Computed values

[DFT (r2SCAN)] C15 EuAl2: mean Bader basin volume (Eu) = 20.6 Å³, mean Bader basin volume (Al) = 22.2 Å³
[DFT (r2SCAN)] BaMg2AuGa [I4mm]: mean Bader basin volume (Ba) = 28.5 Å³, mean Bader basin volume (Mg) = 8.9 Å³, mean Bader basin volume (Au) = 42.2 Å³, mean Bader basin volume (Ga) = 38.9 Å³
[r²SCAN+rVV10] CsBaPS4 [Pnma]: mean Bader basin volume (Cs) = 36.7 Å³, mean Bader basin volume (Ba) = 26.5 Å³, mean Bader basin volume (P) = 9.8 Å³, mean Bader basin volume (S) = 31.4 Å³
[r²SCAN+rVV10] Sb2Po2S [R-3m]: mean Bader basin volume (Sb) = 24.9 Å³, mean Bader basin volume (Po) = 40.5 Å³, mean Bader basin volume (S) = 24.8 Å³
[DFT (r2SCAN)] Ca2Ag3 [R-3m]: mean Bader basin volume (Ca) = 15.8 Å³, mean Bader basin volume (Ag) = 31.9 Å³
[DFT (r2SCAN)] Ca2CoRh2Ir2B4 [Fmmm]: mean Bader basin volume (Ca) = 12.1 Å³, mean Bader basin volume (Co) = 13.0 Å³, mean Bader basin volume (Rh) = 16.6 Å³, mean Bader basin volume (Ir) = 19.0 Å³, mean Bader basin volume (B) = 8.7 Å³
[DFT (r2SCAN)] CaLaPtAu [Amm2]: mean Bader basin volume (Ca) = 14.2 Å³, mean Bader basin volume (La) = 22.6 Å³, mean Bader basin volume (Pt) = 31.8 Å³, mean Bader basin volume (Au) = 32.4 Å³
[DFT (r2SCAN)] Sr2PdAuAs2 [P-6m2]: mean Bader basin volume (Sr) = 19.0 Å³, mean Bader basin volume (Pd) = 24.8 Å³, mean Bader basin volume (Au) = 27.7 Å³, mean Bader basin volume (As) = 27.5 Å³
[DFT (r2SCAN)] Ba5PtAg2O [Cmc21]: mean Bader basin volume (Ba) = 33.9 Å³, mean Bader basin volume (Pt) = 42.6 Å³, mean Bader basin volume (Ag) = 49.7 Å³, mean Bader basin volume (O) = 19.3 Å³
[r²SCAN+rVV10] SnS [R3m]: mean Bader basin volume (Sn) = 22.5 Å³, mean Bader basin volume (S) = 26.6 Å³
[r²SCAN+rVV10] C2H5BrN6PbS [P21/c]: mean Bader basin volume (Pb) = 24.5 Å³, mean Bader basin volume (C) = 5.9 Å³, mean Bader basin volume (N) = 12.9 Å³, mean Bader basin volume (H) = 3.6 Å³, mean Bader basin volume (S) = 29.1 Å³, mean Bader basin volume (Br) = 40.5 Å³
[r²SCAN+rVV10] C19H11NO3 [P-1]: mean Bader basin volume (C) = 9.9 Å³, mean Bader basin volume (H) = 6.1 Å³, mean Bader basin volume (O) = 17.4 Å³, mean Bader basin volume (N) = 10.9 Å³
[DFT (r2SCAN)] ScHf3 [P63/mmc]: mean Bader basin volume (Sc) = 12.6 Å³, mean Bader basin volume (Hf) = 26.0 Å³
[r²SCAN+rVV10] In2SnTe4 [P-42m]: mean Bader basin volume (In) = 25.2 Å³, mean Bader basin volume (Sn) = 33.9 Å³, mean Bader basin volume (Te) = 47.9 Å³
[DFT (r2SCAN)] Rh2CoGa [Fm-3m]: mean Bader basin volume (Rh) = 15.8 Å³, mean Bader basin volume (Co) = 10.2 Å³, mean Bader basin volume (Ga) = 10.7 Å³
[DFT (r2SCAN)] YbSi2 [P6/mmm]: mean Bader basin volume (Yb) = 15.4 Å³, mean Bader basin volume (Si) = 19.7 Å³
[DFT (r2SCAN)] Sc3AgO [Pm-3m]: mean Bader basin volume (Sc) = 12.2 Å³, mean Bader basin volume (Ag) = 36.0 Å³, mean Bader basin volume (O) = 11.9 Å³
[DFT (r2SCAN)] Ba3Pd4Zn4 [I-43m]: mean Bader basin volume (Ba) = 27.7 Å³, mean Bader basin volume (Pd) = 23.4 Å³, mean Bader basin volume (Zn) = 20.1 Å³
[DFT (r2SCAN)] CuCrZrS4 [P2/m]: mean Bader basin volume (Cu) = 11.3 Å³, mean Bader basin volume (Cr) = 9.7 Å³, mean Bader basin volume (Zr) = 12.3 Å³, mean Bader basin volume (S) = 23.8 Å³
[DFT (r2SCAN)] In5Ga2Sn [P-1]: mean Bader basin volume (In) = 25.4 Å³, mean Bader basin volume (Ga) = 21.7 Å³, mean Bader basin volume (Sn) = 29.2 Å³
[DFT (r2SCAN)] YCo4As2 [P42/mnm]: mean Bader basin volume (Y) = 14.1 Å³, mean Bader basin volume (Co) = 12.0 Å³, mean Bader basin volume (As) = 18.5 Å³
[DFT (r2SCAN)] TlUTeO6 [Imma]: mean Bader basin volume (Tl) = 35.5 Å³, mean Bader basin volume (U) = 15.5 Å³, mean Bader basin volume (Te) = 8.4 Å³, mean Bader basin volume (O) = 15.8 Å³
[DFT (r2SCAN)] PdCu3Zn4 [P4/mmm]: mean Bader basin volume (Pd) = 16.9 Å³, mean Bader basin volume (Cu) = 12.7 Å³, mean Bader basin volume (Zn) = 12.0 Å³
[r²SCAN+rVV10] K2TlInCl4 [P2/m]: mean Bader basin volume (K) = 21.0 Å³, mean Bader basin volume (Tl) = 32.4 Å³, mean Bader basin volume (In) = 31.5 Å³, mean Bader basin volume (Cl) = 35.9 Å³
[r²SCAN+rVV10] SrPb2Sb2 [R-3m]: mean Bader basin volume (Sr) = 21.1 Å³, mean Bader basin volume (Pb) = 32.2 Å³, mean Bader basin volume (Sb) = 43.4 Å³
[DFT (r2SCAN)] TiP-type zirconium monoarsenide: mean Bader basin volume (Zr) = 14.5 Å³, mean Bader basin volume (As) = 26.4 Å³
[DFT (r2SCAN)] Ti5Nb5As6 [Amm2]: mean Bader basin volume (Ti) = 10.6 Å³, mean Bader basin volume (Nb) = 16.5 Å³, mean Bader basin volume (As) = 20.3 Å³
[r²SCAN+rVV10] Ba7PS5 [Cmcm]: mean Bader basin volume (Ba) = 30.0 Å³, mean Bader basin volume (P) = 47.1 Å³, mean Bader basin volume (S) = 36.9 Å³
[r²SCAN+U] Cs2CeCu3F12 [R-3m]: mean Bader basin volume (Cs) = 37.8 Å³, mean Bader basin volume (Ce) = 15.8 Å³, mean Bader basin volume (Cu) = 9.0 Å³, mean Bader basin volume (F) = 15.5 Å³
[DFT (r2SCAN)] ZrNiRhAu [Pmmm]: mean Bader basin volume (Zr) = 12.2 Å³, mean Bader basin volume (Ni) = 12.8 Å³, mean Bader basin volume (Rh) = 17.1 Å³, mean Bader basin volume (Au) = 19.2 Å³
[DFT (r2SCAN)] PtCu5Zn6 [Cmmm]: mean Bader basin volume (Pt) = 19.3 Å³, mean Bader basin volume (Cu) = 12.6 Å³, mean Bader basin volume (Zn) = 11.9 Å³
[DFT (r2SCAN)] La3Ni2Ag2Si4 [Immm]: mean Bader basin volume (La) = 21.9 Å³, mean Bader basin volume (Ni) = 14.7 Å³, mean Bader basin volume (Ag) = 23.3 Å³, mean Bader basin volume (Si) = 20.0 Å³